First-principles data

SrAlNbO5 (C2/c) was studied in r2SCAN, where its bulk modulus equals 125 GPa.
HoNbO3 (Pma2) was studied in r²SCAN+U, where its enthalpy of formation equals -3.44 eV/atom.
Within HSE06, LiLaPt2O4 (P42/mmc) (temperature: 300) is found to have a phonon thermal conductivity along c at 300 K from Boltzmann transport calculations with the HSE06 hybrid functional of 13.63 W/(m·K).
Zr2RhPtCuSn2 (R3m) was studied in r²SCAN+rVV10, where its rigidity modulus equals 45 GPa and its Young's modulus (Y) equals 124 GPa.
KAl2GeSb (P3m1) (temperature: 300) was studied in Boltzmann equation in PET-MAD, on a structure that the potential relaxed and DFT didn't, where its mean lattice thermal conductivity κL at 300 K (BTE, machine learning potential) equals 3.57 W/(m·K), its phonon thermal conductivity in the direction of highest conductivity at 300 K from Boltzmann transport calculations with an ML potential equals 4.62 W/(m·K), its Boltzmann-transport lattice thermal conductivity κl along the poorest-conducting direction at 300 K from a machine-learned force field equals 1.48 W/(m·K), its κL anisotropy (max/min) at 300 K from the phonon BTE with an ML potential equals 3.12, its MLIP-BTE average κ_lat at 300 K with no isotope scattering equals 3.61 W/(m·K) and its MLIP-predicted mean relative line width of the phonon modes at 300 K from the Peierls-Boltzmann equation equals 1.55 %.
CsCl-type LaMg was studied in PBEsol, where its theoretical density equals 4.53 g/cc, its energy relative to the most stable decomposition products equals -7 meV/atom and its density of states at the Fermi energy equals 1.04 per eV per atom.
Within r²SCAN, from the Fermi surface, CoGaSn (F-43m) is found to have an average plasma frequency ωp of 6.42 eV.
Within r2SCAN, pyrochlore yttrium hafnate (Fd-3m) (remark: without LO-TO splitting) is found to have a highest Γ-point phonon frequency of 800 cm⁻¹.
Mg3Te2I2 (Pmn21) was studied in r²SCAN+rVV10, where its lowest zone-center optical phonon frequency equals 36 cm⁻¹, its highest Γ-point phonon frequency including LO–TO splitting equals 331 cm⁻¹ and its mean polar phonon frequency equals 143 cm⁻¹.
Within HSE06, ZrTiRu2Rh2Al2 (P-4m2) is found to have a magnetic moment per atom of 0.00 μ_B/atom.
SrB5C (P4mm) was studied in r2SCAN, where its absolute reflectance anisotropy between polarizations at 633 nm equals 5 points, its imaginary part of the interband dielectric function averaged over 800–2500 nm equals 8.9, its mean absorption cross section per unit volume of a small sphere in water at wavelengths from 700 to 1350 nm equals 8.6 μm² per μm³ and its mean absorption cross section per unit volume of a small sphere in water at wavelengths from 400 to 700 nm equals 32.5 μm² per μm³.
The (210) surface of BeThO3 (Pm-3m) was studied in r2SCAN, where its E_vac − E_VBM equals 5.70 eV.
Within Boltzmann equation in r²SCAN+U, trirutile Ta2VO6 (temperature: 300, grain: 50) (remark: without scattering by spins) is found to have a κl,avg (300 K, phonon BTE, r2SCAN+U) of 10.05 W/(m·K), a smallest principal value of the lattice thermal conductivity tensor at 300 K from the Boltzmann transport equation with r²SCAN+U of 9.16 W/(m·K), a ratio of maximum to minimum directional lattice thermal conductivity at 300 K from the Boltzmann transport equation with r2SCAN+U of 1.15 and an average lattice thermal conductivity at 300 K for a grain size of 50 nm (r2SCAN+U) of 5.4 W/(m·K).
Within r2SCAN, Ga2Ge2Se (I41/amd) is found to have an enthalpy of formation of -0.26 eV/atom.
Within phonons alone in r²SCAN, at 300 K, AlB2 (P6/mmm) is found to have an electron mean free path λ at 300 K (r2SCAN) of 27.3 nm.
a (211)-oriented Ca3GaN surface (Pm-3m) was studied in r2SCAN, where its surface energy per unit area equals 0.77 J m-2.
Within HSE06, TlF (thallium monofluoride) (Cmcm) is found to have a calculated minimum direct energy gap of 3.15 eV.
Within r²SCAN+rVV10, CuHgCdZnAlTe5 (P1) is found to have an average volume per atom of 30.1 Å³ per atom.
LuNiC2 (Amm2) was studied in r2SCAN, where its magnetic moment per atom equals 0.00 μ_B/atom.
ZrOsSb (F-43m) was studied in r2SCAN, where its rigidity modulus equals 57 GPa and its Young's modulus (Y) equals 153 GPa.
YSc2N3 (P-3m1) was studied in HSE06, where its calculated minimum direct energy gap equals 1.76 eV, its theoretical density equals 4.94 g/cc and its energy relative to the most stable decomposition products equals 54 meV/atom.
CaAl2Si2 (P-3m1) was studied in Meep, on r²SCAN, where its WGP ER (λ = 365 nm) equals 44.4 dB and its pass-axis transmittance of the wire grid at 365 nm equals 62 %.
Within HSE06, ZnMn2TaON3 (Cm) is found to have a calculated electronic band gap of 2.52 eV.
Within r2SCAN, Na5Ca2SF2 (P-3m1) is found to have an average volume per atom of 27.6 Å³ per atom.
Ga2Ti2TaNbO12 (Cmm2) was studied in r²SCAN+rVV10, where its average volume per atom equals 10.6 Å³ per atom.
Within r²SCAN, quasi-harmonic to first order, AlTiSbO6 (P42nm) is found to have a mean linear thermal expansion coefficient at 300 K from r2SCAN of 5.0 ppm/K, a mean linear CTE (300–1000 K, r2SCAN) of 6.6 ppm/K, a Grüneisen γ (300 K, r²SCAN) of 1.16 and a thermal pressure coefficient αK_T at 300 K calculated with r²SCAN of 3.26 MPa/K.
MgSi2B2O8 (Pnma) was studied in HSE06, where its calculated minimum direct energy gap equals 7.64 eV.
Within r²SCAN, for the best-conducting or the mean polarisation, Pt3Ga2Al4 (P-3m1) is found to have a lowest plasmon energy (best-conducting or mean polarization) of 2.98 eV.
Within Boltzmann equation in r²SCAN, Y4Zr3O12 (P-1) (temperature: 300) is found to have an average κL at 300 K (BTE, r2SCAN) of 6.31 W/(m·K), a smallest principal value of the lattice thermal conductivity tensor at 300 K calculated with the r²SCAN functional of 5.30 W/(m·K), a lattice thermal conductivity anisotropy ratio κ_max/κ_min at 300 K (BTE, r2SCAN) of 1.36, a ⟨Γ/ω⟩ (phonon BTE, r2SCAN, 300 K) of 2.10 % and a Wigner coherence term as a fraction of the total lattice thermal conductivity at 300 K (r2SCAN, Boltzmann transport) of 9.24 %.
Within HSE06, PoO2 (Pbca) is found to have a calculated minimum direct energy gap of 3.51 eV and a calculated band-gap energy (incl. SOC) of 2.81 eV.
Within r²SCAN+U, Ag2Ni3Mn3FePt(AsO4)2(PO4)4 (C2) is found to have an enthalpy of formation of -1.82 eV/atom.
Within HSE06 with spin-orbit coupling where it matters, at 300 K, InGaF6 (Fm-3m) is found to have a conduction-band DOS effective mass from HSE06 of 0.43 m_0.